Simulation summary

1. amorphous In-Zn oxide (In:Zn = 1:1), O atom (bonded to 2 In and 1 Zn; 3.75 Å from the defect) at interstitial H (charge -1; as a hydroxyl; nearest metals Zn at 2.4 Å, Zn at 2.4 Å, Zn at 2.5 Å, In at 2.7 Å and In at 3.0 Å): r²SCAN (remark: such values missed their lab check; a learned potential made the glass; it may ionize in a larger cell; metals trap two of the electrons, and in HSE06 such forms are almost never as stable as charge +1) ¹⁷O quadrupolar coupling constant C_Q 5.15 MHz, asymmetry parameter η of the electric field gradient tensor 0.68
2. bare W(110), HfCl4 adsorbed on a full inhibitor layer of pyridine (bound by pyridine → C5H4N* + ½ H2; 4.7 per nm²), 1.48 nm² cell: transition-state theory on r2SCAN+rVV10 (remark: not checked against measurements; the inhibitors move aside, over an unknown barrier; with estimated vibrations) base-10 logarithm of the Arrhenius A factor for non-dissociative desorption in s⁻¹ at 250 °C 18.3
3. N_O defect in amorphous InGaZnO4 with a low mass density of 5.24 g cm⁻³, at an O site with original Ga–O bonds of 1.86 and 1.90 Å and Zn–O bonds of 2.03 and 2.27 Å: DD-PBE0 (remark: a learned potential made the glass; not checked against measurements, and a related check on crystals missed; a single hole may be bound too weakly; one site in one model; includes a lasting rearrangement of the glass) (+/0) defect level below the bottom of the conduction band 2.15 eV, (+/0) defect level above the top of the valence band 1.58 eV
4. adsorbed ScI3 on Sc–Si-terminated ScSi(010) (lattice constants ordered c < a < b): r2SCAN+rVV10//rev-vdW-DF2 (remark: the same calculation in rev-vdW-DF2 missed its lab check on binding energies) harmonic Gibbs free energy of adsorption at 10 Pa and 200 °C -3.01 eV, harmonic Gibbs free energy of adsorption at 10 Pa and 300 °C -2.73 eV, harmonic Gibbs free energy of adsorption at 10 Pa and 400 °C -2.45 eV
5. GaAl7N8 (space group Cm), Ta on Al's site, an ordered alloy, on the 4b site with 4 N neighbours at a mean 1.89 Å, in the growth that favours it most, with chemical potentials relative to the elements of -1.4 eV for Ta and -1.96 eV for Al: r2SCAN with HSE06 band edges (remark: the defect may not keep this charge in a larger cell; an unsure finite-size correction; not checked against measurements) formation energy at the VBM for charge state -3 20.46 eV
6. zinc blende Zn0.67Mg0.33O with Na on 4.17% of the cation sites and compensating vacancies on 2.08% of the O sites, stress-free, one quasi-random Zn30Mg16Na2O47 cell: r²SCAN (remark: not checked against measurements) unit-cell parameter a 4.577 Å
7. amorphous In-Ga-Zn oxide (In:Ga:Zn = 5:1:3), O atom (neighbours Ga at 1.88 Å (which has 3 O), Ga at 1.91 Å (4 O), Zn at 2.10 Å (5 O), In at 2.33 Å (5 O); 2.9 Å from the defect) at an O vacancy (charge +1; the missing O was bonded to 1 Ga and 2 Zn; nearest metals Ga at 1.8 Å, Zn at 2.0 Å, Zn at 2.2 Å, In at 2.9 Å and Ga at 3.4 Å): LAK on r2SCAN geometries (remark: not checked against measurements; a learned potential made the glass; this form is never the stable one in HSE06) ¹⁷O isotropic hfcc -34.0 MHz, principal ¹⁷O hyperfine coupling constant of smallest magnitude -26.1 MHz, ¹⁷O hyperfine coupling Ayy (intermediate-magnitude principal value) -26.5 MHz, largest-magnitude principal component of the oxygen-17 hyperfine interaction -49.4 MHz
8. L21 InAg2Sc, relaxed using the r2SCAN functional: PBEsol Sharvin conductance per unit area through the (001) plane 0.488 ×10¹⁵ S/m², Sharvin conductance per unit area through the (110) plane 0.493 ×10¹⁵ S/m², Sharvin conductance per unit area through the (111) plane 0.527 ×10¹⁵ S/m²
9. an adlayer of atomic C on Co/Si-terminated CoSi2(110), 1.21 nm² cell: RPBE//rev-vdW-DF2 (remark: not checked against measurements) mean energy of formation per adsorbate from CH4(g) and H2(g) at 0.8 per nm² 2.46 eV, mean energy of formation per adsorbate from CH4(g) and H2(g) at 2.5 per nm² 2.59 eV
10. individual Cd atom on a substrate-free, vacancy-free h-BN single layer, as adsorbed, periodic sheet model with 72 atoms: r2SCAN+rVV10 HOMO energy relative to the vacuum level on the atom's side -5.71 eV, E_LUMO vs. vacuum level on the side with the atom -1.11 eV
11. O at the Ir(111)‖3C-SiC(111) coincidence interface, SiC being Si-terminated, solute coverage 1 atom per 0.77 nm², 4:3 coincidence cell, 30° rotation, SiC strained 1.9% and 1.9%: RPBE (remark: the same calculation in r2SCAN missed its lab check; an idealized interface, with no sites tried inside the SiC; the conductor would break within itself first; includes a transfer of charge that parted faces wouldn't have) ΔW_sep per solute atom (Rice-Wang), solute on the SiC fracture surface, negative for embrittlement -3.17 eV
12. bare Mo(110), C atom (bonded to H, 2 C and Co; one of 5 alike) of intact adsorbed CoCp(CO)2, coverage 0.89 per nm²: PBEsol ΔSCF on r2SCAN+rVV10 geometries (remark: its lab check passed, but had no case like this) C 1s binding energy (referenced to the Fermi level, calibrated to one measured line) 284.62 eV
13. amorphous Al2O3 with 7.2 OH per nm², C atom (in CH3; bonded to 3 H, and to Al of the surface) of reacted InMe3 (split into C2H6In (on O) and CH3 (on Al)), coverage 0.90 per nm²: HSE06 ΔSCF on r2SCAN+rVV10 geometries (remark: not checked against measurements; one small patch, and a learned potential made the glass; the surface is metastable, as it has a lower form; other products may be lower) C 1s BE shift relative to C coordinated to 3 H and one In in trimethylindium (TMI) vapor -1.48 eV
14. β-Si3N4 (space group P6_3/m, #176), iron dopant on a silicon site (Fe_Si), total spin moment of 4 μB in the 0 charge state and 5 μB in the -1 charge state: HSE06 (remark: the spin is unsure; may be a broken-symmetry spin state; from an extrapolated curve; such values missed their lab check) reorganisation energy λ for q = 0, starting at the q = -1 equilibrium geometry 0.62 eV, Huang-Rhys parameter for charge state 0, from the relaxed geometry of charge state -1 8.2
15. aqueous cleavage of the Si-Si bond of Si(OSiH3)(SiH3)2-SiH3 (a cluster model of silicon under its native oxide) by water, model with 3 extra explicit waters, reacting associatively in pure water: ωB97M-V/SMD//B3LYP-D4 (remark: this method missed its lab check) electronic energy of the product complex relative to the isolated reactants -113.2 kJ mol⁻¹
16. SiO2(101) surface in the α-cristobalite phase with a silanol number of 4.9 OH/nm² (single silanols), etch step (*O)SnF3 + HF(g) + H2O(g) → *OH + H2O(g) + SnF4(g) (HF breaking the last Sn-O back bond, with H2O as the proton's relay; once the site has reacted with 2 HF; Sn in place of the reacting Si atom; the site also has a dative bond to *OH), 1.63 nm² surface cell: HSE06-D3(BJ)//r2SCAN+rVV10 (remark: not checked against measurements; other bonds change too) energy of reaction for infinitely separated reactants and products 1.11 eV, reaction energy before product desorption (relative to isolated reactants) -1.01 eV
17. gas-phase dissociation Ru(NMe2) → Ru + NMe2: PBE0-D3(BJ)//ωB97X-D3(BJ) (remark: not checked against measurements; an atom's spin-orbit lowering may be too small) bond dissociation energy at 0 K 2.19 eV
18. Σ3 [1-10](111) symmetric tilt grain boundary in fcc Al: r²SCAN distance from the centre of the largest interstitial void to the nearest atomic nucleus 2.00 Å
19. gas-phase dissociative electron attachment e⁻ + BH2Me → BH2⁻ + CH3: r2SCAN-D4//ωB97X-D3(BJ) (remark: not checked against measurements; a ground state's spin is unsure) thermochemical threshold at 0 K 3.72 eV
20. Si-I, nitrogen-oxygen pair (N_i–O_i), charge +1, Cs symmetry, local vibrational mode: the 6th highest of 6: r²SCAN mode kinetic energy fraction on the defect O 0.33, kinetic energy fraction of the mode localized on a Si neighbor at 1.75 Å from the defect N 0.17, kinetic energy fraction of the mode localized on a Si neighbor at 1.74 Å from the defect N 0.10, kinetic energy fraction of the mode localized on a Si neighbor at 1.78 Å from the defect O 0.09, kinetic energy fraction of the mode localized on a Si neighbor at 1.72 Å from the defect N 0.07, mode kinetic energy fraction on the defect N 0.02
21. AlN(0001) surface with three F atoms per four surface Al atoms, surface Al atom (bonded to 3 N, and to Cl of the adsorbate; 1.7 Å below the adsorbate-free surface's top heavy atom; one of 2 alike) beside intact adsorbed HfCl4, coverage 1.00 × 10¹⁴ cm⁻²: HSE06 ΔSCF on r2SCAN+rVV10 geometries (remark: its lab check passed, but had no case like this; the slab has an unscreened polarization field; the slab's own field lowers the top's lines by roughly 0.55 eV against the substrate's; its calibration, in a metal, may not carry over; a bond of the surface opens) BE(Al 2p3/2) relative to E_vac of the surface prior to adsorption (single-line experimental calibration) 80.39 eV
22. N on O's site in amorphous In-Zn oxide (In:Zn = 1:5), at an O site originally bonded to Zn at 2.08 Å, Zn at 2.08 Å, In at 2.20 Å, In at 2.31 Å, Fermi level at the conduction band minimum, against ½N2 and ½O2: DD-PBE0 (remark: a learned potential made the glass; not checked against measurements, and a related check on crystals missed; one site in one model) E_form, charge state +1 5.62 eV, E_form, charge state -1 3.53 eV
23. zincblende GaAs, carbon interstitial (C_i), charge 0, spin 1, about Cs symmetry, nucleus: Ga with 4 As at 2.41 to 2.44 Å, 3.52 Å from the atom with the most spin, mean of 2 alike: HSE06 (remark: the isotropic part lacks core polarization) A_iso(⁶⁹Ga) 60.0 MHz, dipolar hyperfine coupling T(⁶⁹Ga) (A∥ = A_iso + 2T) 5.80 MHz
24. gaseous (1,5-cyclooctadiene)(ethylcyclopentadienyl)iridium (Ir(EtCp)(cod)), C atom (bonded to 3 C and Ir), free gas-phase molecule: HSE06 ΔSCF on r2SCAN+rVV10 geometries (remark: its lab check passed, but lacked some of these elements) C 1s core ionization energy (vacuum-level reference, calibrated using one measured peak) 290.28 eV, C 1s binding energy shift relative to C bonded to 4 H in gas-phase CH4 -0.56 eV